We ran r²SCAN on one H atom captured by the Si monovacancy in moly disilicide (MoSi₂) [I4/mmm] (H coordination: 1 Mo + 4 Si) and found that its H Bader charge is -0.28 e and its V_Bader(H) is 4.9 Å³.